optB88-vdW on rev-vdW-DF2 geometries gives an ordered monolayer of the amine C18H39N (R-NH2 → RNH2*, R = octadecyl) on bare WC(0001), ending in W (2-molecule cell, 3.9 molecules/nm²) (remark: this kind of calculation missed its lab check; such changes were mostly too negative; noisy by about 0.05 eV) a change in work function on coating of -2.54 eV.
rev-vdW-DF2 gives CHCNH adsorbed on Al/Cu-terminated θ-CuAl2(101) a C-N bond length within the adsorbate of 1.41 Å and a N-H bond length within the adsorbate of 1.03 Å.
r2SCAN on HSE06 geometries predicts that the complex formed by a substitutional boron impurity at the silicon site and interstitial potassium in low quartz (silicon dioxide) (charge +1, spin 1/2, about C1 symmetry, nucleus: O with 1 Si at 1.65 Å and 1 K at 2.44 Å, with the most spin) has a quadrupole coupling eQVzz/h of ¹⁷O of -14.9 MHz and a net spin on the atom (in its Voronoi cell) of 0.868 electrons.
r2SCAN gives a freestanding 2.32-nm-thick (0001)-oriented thin film of Ti (titanium) [P63/mmc, #194] (10-atomic-layer film with current flowing along [11-20] at 300 K) (remark: not checked against measurements; magnetic here, unlike the bulk, perhaps spuriously; functionals differ widely on its moments) a ballistic conductance per width of 17.2 G₀/nm, a ballistic conductance per cross-sectional area of 0.576 ×10¹⁵ S/m², a ratio to the bulk's ballistic conductance per area of 0.941, a ratio to the bulk's conductivity (at the same constant relaxation time) of 0.846 and a share of the ballistic conductance in the majority spin channel of 56 %.
PBEsol predicts that fcc Rh Σ7 (321)[-111] symmetrical tilt boundary containing Zn (one impurity atom per 0.81 nm²) (remark: the same calculation in r2SCAN missed its lab check) has a segregation energy from a substitutional site in bulk Rh (negative if bound) (most stable site) of -0.22 eV.
HSE06 on r2SCAN geometries predicts that a Zn atom (bonded to 3 O; 3.48 Å from the defect) at an O vacancy (charge +2; the missing O was bonded to 2 Ga and 1 Zn; nearest metals Ga at 2.1 Å, Zn at 2.6 Å, Zn at 3.0 Å, Ga at 3.3 Å and Zn at 3.4 Å) in amorphous Ga-Zn oxide (Ga:Zn = 1:5) (remark: such values missed their lab check; a learned potential made the glass; the sign means little, as η is near 1) has a quadrupole coupling C_Q of ⁶⁷Zn of -40.9 MHz.
r2SCAN+rVV10//rev-vdW-DF2 predicts that the reaction ScI3(g) + 5/4 Si2H6(g) → ScSi(s) + 3/2 SiI2(g) + 15/4 H2(g), per ScI3 consumed (remark: this method missed its lab check, putting depositions too far uphill) has an electronic reaction energy of 2.46 eV, a reaction free energy with each gas at 1 bar (200 °C) of 0.76 eV, a reaction free energy with each gas at 1 bar (300 °C) of 0.45 eV and a reaction free energy with each gas at 1 bar (400 °C) of 0.13 eV.
ωB97M-V with measured sublimation enthalpies gives the reaction Mo(N(CH3)2)4(g) + 32/13 BH3(g) → Mo(s) + 32/13 BH2N(CH3)2(g) + 8/13 HN(CH3)2(g) + 6/13 N2(g) + 24/13 CH4(g) (remark: this method missed its lab check) a reaction enthalpy at 298 K of -7.63 eV.
HSE06 on r2SCAN geometries predicts that an O atom (bonded to 2 In and 1 Zn; 2.35 Å from the defect) at an O vacancy holding one H (charge -1; as H on metal; the missing O was bonded to 2 In and 2 Zn; nearest metals Zn at 1.7 Å, In at 2.2 Å, Zn at 2.3 Å, In at 2.6 Å and Zn at 3.7 Å) in a-In–Ga–Zn–O with cation ratio In:Ga:Zn = 3:1:1 (remark: such values missed their lab check; a learned potential made the glass; it may ionize in a larger cell; metals trap two of the electrons, and in HSE06 such forms are almost never as stable as charge +1) has a quadrupole coupling C_Q of ¹⁷O of 5.61 MHz.
DD-PBE0 on HSE06 geometries predicts that the complex formed by a substitutional iron impurity at the gallium site and a substitutional zirconium impurity at the gallium site in β-gallia [C2/m, #12] (charge +1, spin 5/2, on the Ga site with 6 O at a mean 2.00 Å and the Ga site with 6 O at a mean 2.00 Å, about C1 symmetry, nucleus: Zr with 6 O at 2.01 to 2.17 Å, part of the defect, 3.13 Å from the atom with the most spin) (remark: not checked against measurements) has a quadrupole coupling eQVzz/h of ⁹¹Zr of -31.3 MHz.
TASK gives near-interface O_C–H complex in the SiO2/4H-SiC(11-20) system (interface 1, 2.5 Å inside the 4H-SiC) (remark: one site in one model; one charge is only metastable; includes a wider rearrangement of the stack; the same calculation in HSE06 missed its lab check) a transition level above valence band of 4H-SiC (+2/+1) of -0.58 eV.
PBEsol on r2SCAN geometries gives vacancy-mediated migration of rhodium in Al (aluminum) [Fm-3m, #225] (occupying the Al lattice site, associated with a missing Al atom) (remark: not checked against measurements) a migration barrier (in all three dimensions) of 1.43 eV, a top of the highest hop in which the guest moves (above the lowest guest-vacancy pair) of 1.43 eV and a solute-vacancy binding energy (positive if they attract) of -0.01 eV.
r2SCAN on HSE06 geometries gives the complex formed by a substitutional barium impurity at the hafnium site and a substitutional niobium impurity at the hafnium site in monoclinic hafnium dioxide [P21/c, #14] (charge 0, spin 1/2, about C1 symmetry, nucleus: O with 2 Hf at 2.00 to 2.06 Å, 1 O at 2.04 Å and 1 Ba at 2.45 Å, 2.04 Å from the atom with the most spin) (remark: this charge is never the stable one) a quadrupole coupling eQVzz/h of ¹⁷O of -5.86 MHz and a net spin on the atom (in its Voronoi cell) of 0.415 electrons.
RPBE//r2SCAN+rVV10 gives the etch step (*Ge)3GeH + Br2(g) → (*Ge)2GeHBr + *GeBr (Br2 breaking the Ge-Ge back bond) on Ge(111):H (1 H per top Ge) (A_cell = 1.25 nm²) (remark: not checked against measurements; a ligand bridges two atoms, which the equation doesn't show; other bonds change too) a reaction energy (from the separated reactants to the product) of 0.34 eV.
TASK gives V_Si near the interface of ZrO2 over SiO2 on Si(001) (on the Si side, 1.7 Å from interface 1 (SiO2 on the top (001) face of Si), site with 4 Si nearest neighbors) (remark: one site in one model; a nearby site is lower; a lower state of another sort isn't counted; the defect moves or rebonds away from this site; includes a wider rearrangement of the stack; the same calculation in HSE06 missed its lab check) an effective correlation energy U (charge +1) of 0.21 eV and an effective correlation energy U (charge 0) of 0.37 eV.
harmonic transition-state theory on optB88-vdW//rev-vdW-DF2 gives AlH(CH3)* → Al(CH3)* + H* on Al/Cu-terminated η2-CuAl(001) (axes b < c < a) (remark: the same calculation in rev-vdW-DF2 missed its lab check on barriers) a log10 of the forward rate constant in s⁻¹ (200 °C) of 4.7, a log10 of the forward rate constant in s⁻¹ (300 °C) of 6.3, a log10 of the forward rate constant in s⁻¹ (400 °C) of 7.4 and a log10 of the backward rate constant in s⁻¹ (300 °C, per site at unit coverages) of 8.4.
RPBE ΔSCF on r2SCAN+rVV10 geometries gives a C atom (bonded to 3 H and Si) of intact adsorbed SiMeCl3 on bare (100) face of TiN (at a coverage of 0.86/nm²) (remark: not checked against measurements; at best metastable, as a reacted form is lower) a core-level C 1s binding-energy shift (relative to C bonded to 3 H and Si in gaseous SiMeCl3, after adding the adsorbate-free surface's work function) of -3.17 eV.
LDA predicts that (Na, Al) co-doped layered hexagonal ZnO with 4.17% Na and 4.17% Al on the cation sites, layers held flat (zero external stress, random alloy modelled by one Zn44Na2Al2O48 SQS) (remark: not checked against measurements) has an energy relative to the wurtzite phase of 107.4 meV per formula unit.
r2SCAN gives interstitial N at the Frank partial of vacancy type in Si [Fd-3m] (Burgers vector 1/3⟨111⟩, line along ⟨110⟩, fault plane (111), core structure: 5/7 ring, with every atom fourfold, one defect per 15.4 Å of line) a distance from N to its nearest atom (in the bulk, charge 0) of 1.72 Å, a Löwdin charge of N (in the bulk, charge 0) of -0.94 e, a Hirshfeld moment of N (in the bulk, charge 0) of 0.04 μB and a relaxation volume (in the bulk, charge 0) of 4.6 Å³.
r2SCAN on r2SCAN+rVV10 geometries gives a C atom (bonded to O and Co) of intact adsorbed Co(CO)3(NO) on bare Cu(111) surface (at a coverage of 1.14/nm²) a Bader charge of C (ground state) of 1.04 e, a Bader charge of C (with the core hole, counting its charge) of 0.40 e and an adsorbate's gain of Bader electrons with the core hole (which overstates the charge transfer) of 0.91.
HSE06 gives interstitial H near the Si(111)/Si3N4 interface (0.6 Å from interface 1 in a-Si3N4, bonded to 1 N for q = +1 and to 1 Si for q = -1) (remark: one site in one model; one charge is only metastable; its rebonding leaves an atom further out short of a bond; this method missed its lab check) a transition level above valence band of Si (+1/0) of 1.62 eV, a transition level below conduction band of Si (+1/0) of -0.49 eV, a transition level above valence band of amorphous Si3N4 (+1/0) of 3.11 eV and a transition level below conduction band of amorphous Si3N4 (+1/0) of 1.33 eV.
transition-state theory on HSE06-D3(BJ)//r2SCAN+rVV10 gives the reaction AsH3(g) + Cl* → AsH2* + HCl(g) (exchange with a surface group; the molecule's H atom bonds to the surface group's Cl atom, and the rest of the molecule stays on the surface) at a surface In atom on otherwise bare InSb(110) (H* on an Sb next to the site, 1.80 nm² cell) (remark: not checked against measurements; a higher saddle may lie on the way; the barrier may be largely the molecule's release from another site) a log10 of the rate of crossing the barrier in s⁻¹ (from the gas at 1 Torr, per free site, 300 °C) of -7.3, a log10 of the rate of crossing the barrier in s⁻¹ (from the gas at 1 Torr, per free site, 400 °C) of -5.8, a log10 of the rate of crossing the barrier in s⁻¹ (from the gas at 1 Torr, per free site, 500 °C) of -4.6, a log10 of the rate constant of crossing the barrier in s⁻¹ (from the adsorbed state, 300 °C) of -4.1, a log10 of the rate constant of crossing the barrier in s⁻¹ (from the adsorbed state, 400 °C) of -1.6 and a log10 of the rate constant of crossing the barrier in s⁻¹ (from the adsorbed state, 500 °C) of 0.3.
r2SCAN on HSE06 geometries gives the complex formed by a substitutional magnesium impurity at the indium site and a substitutional silicon impurity at the indium site in bixbyite indium sesquioxide [Ia-3, #206] (charge +1, spin 1/2, on the In site with 6 O at a mean 2.18 Å and the In site with 6 O at a mean 2.19 Å, about C1 symmetry, nucleus: O with 1 Si at 1.68 Å and 1 In at 2.34 Å, 2.62 Å from the atom with the most spin) (remark: a lower, rearranged state exists; in a test radical the isotropic part was over 25% off the all-electron value) an isotropic ¹⁷O hyperfine coupling a of -9.23 MHz and an axial ¹⁷O hyperfine coupling b (A∥ = a + 2b) of -13.7 MHz.
ωB97M-V/SMD//B3LYP-D4 predicts that the aqueous oxidation of the In-P bond of In(OH)2(H2O)-PH2 (a cluster model of InP) by H2O2 (4 further explicit waters, etchant at 1 mol/L, a second alternative to the lowest path found, multistep oxidation) (remark: this method missed its lab check; probably too high, as this functional overestimates saddles with a long O-O bond; the metal has fewer neighbors than in many solids, so may react far more easily than its film; the metal may hold too few waters; ωB97M-V's barriers on metals are below measured ones) has a Gibbs energy barrier at 25 °C (largest rise from the reactants or any minimum reached first) of 132.3 kJ/mol.